{"compound": "zinc-blende InP", "space_group": "F-43m", "system": "interstitial O, charge 0, C1 but nearly Cs symmetry, local vibrational mode: the 3rd highest of 5 found about its light atoms, mostly of atoms other than the defect's O", "method": "r²SCAN", "remark": "the defect has a further local mode, which wasn't calculated; may lie within the host's longitudinal optical band", "wave number within the harmonic approximation [cm⁻¹]": 357, "harmonic mode frequency ω (64-site supercell, Brillouin zone sampled at one point) [cm⁻¹]": 361}
{"compound": "amorphous SiO2 with 4.1 OH per nm²", "system": "band of the twist of CH2 bonded to C and Si (mixed with the rock of CH3 bonded to C; the lower in wavenumber of 2 such; one mode per cell) at the reacting site after the step O-H* + O-Si(nPr)Cl2* → (O)2Si(nPr)Cl* + HCl (earlier: Si(nPr)Cl3 binds at O-H and loses Cl as HCl), 1.5 nm² cell", "method": "PBEsol", "remark": "such values missed their lab check in r2SCAN+rVV10; one small patch, and a learned potential made the glass; the product may have lower forms", "wave number (harmonic) [cm⁻¹]": 980}
{"compound": "β-Si3N4(0001) functionalized with NH2 at 6.0/nm² and NH at 6.0/nm²", "system": "band of the symmetric N-H stretch of hydrogen-bonded NH2 bonded to Hf and Si (one mode per cell) at the reacting site after the step N-HfCl3* + N2H4 → N-HfCl2(NHNH2)* + HCl (earlier: HfCl4 binds at N-H and loses Cl as HCl), A_cell = 1.5 nm²", "method": "r2SCAN+rVV10", "remark": "such values missed their lab check in r2SCAN+rVV10; the product may have lower forms", "wave number (harmonic) [cm⁻¹]": 3344, "ω_harm (D in place of H) [cm⁻¹]": 2425}
{"compound": "hexagonal lanthanum oxide", "system": "vacant oxygen site paired with a silicon-for-lanthanum substitution, charge +3, at a 4-fold site of O, 6-fold site of O and a 4-fold site of O, C1 symmetry, local vibrational mode: the highest of 4", "method": "RPBE at r2SCAN's lattice", "remark": "its lab check passed, but had no case like this", "wave number within the harmonic approximation [cm⁻¹]": 821}
{"compound": "hexagonal gallium nitride", "system": "silicon-for-gallium substitution paired with a manganese-for-gallium substitution, charge +1, Cs symmetry, local vibrational mode: the 6th highest of 8, in a phonon gap", "method": "r²SCAN", "remark": "its lab check passed, but had no case like this", "wave number within the harmonic approximation [cm⁻¹]": 396, "harmonic wavenumber for ²⁸Si → ³⁰Si isotopic substitution at the Si atom of the defect [cm⁻¹]": 391}
{"compound": "clean Mo(110) surface", "system": "band of the in-plane vibration of H bonded to three Mo (mixed with the up-and-down vibration of H bonded to three Mo; the 2nd highest in wavenumber of 3 such; one mode per cell) at the reacting site before the step SiH2* → SiH* + H* (earlier: SiH4 dissociates at its bond to H, then the fragment gives H to the face), A_cell = 1.1 nm²", "method": "PBEsol", "remark": "such values missed their lab check in r2SCAN+rVV10", "wave number (harmonic) [cm⁻¹]": 845}
{"compound": "Si(100)-(2×1) with coadsorbed NH2 and H (one pair per dimer, all NH2 along one edge of the dimer row)", "system": "band of the N-C stretch of CH3 bonded to N (mixed with the C-C stretch of CH3 bonded to C; N-C stretch of CH2 bonded to C and N; 2 modes per cell) at the reacting site after the step N-H* + Hf(NEtMe)4 → N-Hf(NEtMe)3* + HNEtMe, A_cell = 1.2 nm²", "method": "PBEsol", "remark": "the product may have lower forms", "intensity-weighted ⟨ν̃_harm⟩ [cm⁻¹]": 990}
{"compound": "amorphous InGaZnO4 with 6.9 OH per nm²", "system": "band of the antisymmetric W-F stretch of F bonded to W (one mode per cell) at the reacting site after the step O-H* + WF6 → O-WF5* + HF, 1.2 nm² cell", "method": "rev-vdW-DF2", "remark": "such values missed their lab check in r2SCAN+rVV10; one small patch, and a learned potential made the glass; the product may have lower forms", "wave number (harmonic) [cm⁻¹]": 577}
{"compound": "B4 zinc oxide", "system": "tin-for-zinc substitution paired with a silicon-for-zinc substitution, charge +2, Cs symmetry, local vibrational mode: the 2nd highest of 6", "method": "PBEsol at r2SCAN's lattice", "remark": "its lab check passed, but had no case like this", "wave number within the harmonic approximation [cm⁻¹]": 825}
{"compound": "(0001)-oriented α-Al2O3 with a hydroxylated surface (15.3 bridging OH sites/nm²)", "system": "band of the bend of OH bonded to two Al and Ru (the higher in wavenumber of 2 such; one mode per cell) at the reacting site after the step Ru(dmbd)(CO)3 → Ru(dmbd)(CO)2* + CO (dmbd = 2,3-dimethylbutadiene), A_cell = 1.4 nm²", "method": "PBEsol", "remark": "such values missed their lab check in r2SCAN+rVV10; the product may have lower forms", "wave number (harmonic) [cm⁻¹]": 1126}
{"compound": "clean W(110) surface", "system": "band of the rock of CH2 bonded to C and Ru (mixed with the rock of CH3 bonded to C; twist of CH2 bonded to C and Ru; the lower in wavenumber of 2 such; one mode per cell) at the reacting site after the step Ru(dmbd)(CO)3 → Ru(dmbd)(CO)2* + CO* (dmbd = 2,3-dimethylbutadiene), A_cell = 1.1 nm²", "method": "PBEsol", "remark": "such values missed their lab check in r2SCAN+rVV10; the product may have lower forms", "wave number (harmonic) [cm⁻¹]": 951}
{"compound": "clean Ru(0001) surface", "system": "band of the umbrella of CH3 bonded to N (mixed with the antisymmetric deformation of CH3 bonded to N; 10 modes per cell) at the reacting site after the step Ta(NMe2)5 → Ta(NMe2)4* + NMe2*, A_cell = 1.0 nm²", "method": "r2SCAN+rVV10", "remark": "such values missed their lab check in r2SCAN+rVV10; the product may have lower forms", "intensity-weighted ⟨ν̃_harm⟩ [cm⁻¹]": 1443, "ω_harm (D in place of H) [cm⁻¹]": 1084}
{"compound": "C-type yttrium oxide", "system": "interstitial oxygen paired with an aluminum-for-yttrium substitution, charge 0, C1 symmetry, local vibrational mode: the 2nd highest of 2, mainly a stretch of O-Al", "method": "HSE06 at r2SCAN's lattice", "remark": "its lab check passed, but had no case like this; may lie within the host's longitudinal optical band", "wave number within the harmonic approximation [cm⁻¹]": 647}
{"compound": "O/Ir(111) at θ = 1/4 ML, fcc hollow sites, (2×2)", "system": "band of the skeletal bend at CH bonded to two C and Ru (mixed with the C-C stretch of CH bonded to two C and Ru; the highest in wavenumber of 3 such; one mode per cell) at the reacting site after the step Ru(EtCp)2 → C14H17Ru* + H* (Ru(EtCp)2 dissociates at a C-H bond of an ethyl's CH3), A_cell = 1.0 nm²", "method": "r2SCAN+rVV10", "remark": "such values missed their lab check in r2SCAN+rVV10; the product may have lower forms", "wave number (harmonic) [cm⁻¹]": 908}
{"compound": "sphalerite-type ZnS(110) with a 2:1 mix of molecular and dissociated (SH + H) H2S, totaling one molecule per surface Zn", "system": "band of the less bonded S-H stretch of hydrogen-bonded SH2 bonded to Zn (2 modes per cell) at the reacting site before the step S-H* + MoO2Cl2 → S-MoO2Cl* + HCl, A_cell = 1.2 nm²", "method": "PBEsol", "intensity-weighted ⟨ν̃_harm⟩ [cm⁻¹]": 2221}
{"compound": "zinc-blende gallium arsenide", "space_group": "F-43m", "system": "vacant arsenic site paired with a carbon-for-arsenic substitution, charge +2, Cs symmetry, local vibrational mode: the highest of 3, mainly a stretch of Ga-C", "method": "HSE06 at r2SCAN's lattice", "harmonic mode frequency ω (64-site supercell, Brillouin zone sampled at one point) [cm⁻¹]": 650}
{"compound": "H/Ge(110) (H-capped everywhere but the reacting site)", "system": "band of the scissor of BH2 bonded to Ge (one mode per cell) at the reacting site after the step BH3(g) → BH2* + H* (at two bonded surface atoms (bare Ge and bare Ge)), A_cell = 1.4 nm²", "method": "r2SCAN+rVV10", "remark": "the product may have lower forms", "wave number (harmonic) [cm⁻¹]": 1117, "ω_harm (D in place of H) [cm⁻¹]": 850}
{"compound": "AlN(10-10), with one OH on each top Al and one H on each top N", "system": "band of the antisymmetric deformation of CH3 bonded to N (12 modes per cell) at the reacting site after the step O-H* + Hf(NMe2)4 → O-Hf(NMe2)3* + HNMe2, 0.9 nm² cell", "method": "PBEsol", "remark": "the product may have lower forms", "intensity-weighted ⟨ν̃_harm⟩ [cm⁻¹]": 1414}
{"compound": "TiN(111):O (full layer at next-N sites) with H on 1 in 3 O", "system": "gain peak (mostly the antisymmetric deformation of CH3 bonded to Si) in the infrared difference spectrum (after less before, reacting groups only, field normal to the surface, 20 cm-1 line width) of the step O-H* + SiMe3(NMe2) → O-SiMe3* + HNMe2, A_cell = 0.9 nm²", "method": "r2SCAN+rVV10", "remark": "such values missed their lab check in r2SCAN+rVV10; an idealized termination; the product may have lower forms", "wave number (harmonic) [cm⁻¹]": 1467}
{"compound": "4H-SiC(0001) passivated with one OH group per surface silicon", "system": "band of the Si-O stretch of OH bonded to Si (the lower in wavenumber of 2 such; 3 modes per cell) at the reacting site after the step O-H* + Hf(NMe2)4 → O-Hf(NMe2)3* + HNMe2, A_cell = 1.0 nm²", "method": "r2SCAN+rVV10", "remark": "an idealized termination; the product may have lower forms", "intensity-weighted ⟨ν̃_harm⟩ [cm⁻¹]": 865, "ω_harm (D in place of H) [cm⁻¹]": 872}
{"compound": "cubic boron arsenide", "system": "interstitial hydrogen paired with a carbon-for-arsenic substitution, charge -1, C3v symmetry, local vibrational mode: the 5th highest of 7 found about its light atoms, in a phonon gap", "method": "r²SCAN", "remark": "its lab check passed, but had no case like this; further local modes may be missing", "wave number within the harmonic approximation [cm⁻¹]": 545, "harmonic frequency with the defect's H replaced by D [cm⁻¹]": 524, "harmonic frequency with ¹³C substituted for ¹²C at the defect C atom [cm⁻¹]": 543, "harmonic frequency with ¹⁰B replacing one ¹¹B atom 1.21 Å from the defect's H [cm⁻¹]": 562}
{"compound": "HfZrO4", "space_group": "Pc", "system": "W on Hf's site next to interstitial H, polar orthorhombic phase, Hf and Zr in alternate (001) planes, charge -2, C1 symmetry, local vibrational mode: the 3rd highest of 3", "method": "r²SCAN", "remark": "may lie within the host's longitudinal optical band", "wave number within the harmonic approximation [cm⁻¹]": 801, "harmonic vibrational wavenumber after ¹⁶O → ¹⁸O isotopic substitution of one O atom near the defect [cm⁻¹]": 797}
{"compound": "tungstenite (tungsten disulfide)", "space_group": "P63/mmc", "system": "interstitial hydrogen paired with a chlorine-for-sulfur substitution, 2H polytype, at the measured lattice, charge -1, Cs symmetry, local vibrational mode: the 3rd highest of 5", "method": "r²SCAN", "wave number within the harmonic approximation [cm⁻¹]": 865, "harmonic frequency with the defect's H replaced by D [cm⁻¹]": 619}
{"compound": "hydroxylated (-111)-oriented monoclinic HfO2 surface with 2.3 × 10¹⁴ terminal and 2.3 × 10¹⁴ bridging OH per cm²", "system": "band of the Hf-F stretch of F bonded to Hf and Mo (one mode per cell) at the reacting site after the step O-MoF5* + H2O → O-MoF4(OH)* + HF (earlier: MoF6 binds at O-H and loses F as HF), A_cell = 1.3 nm²", "method": "PBEsol", "remark": "such values missed their lab check in r2SCAN+rVV10; other bonds also changed, which the equation doesn't show; the product may have lower forms; less sure, as it couples to atoms that were held", "wave number (harmonic) [cm⁻¹]": 429}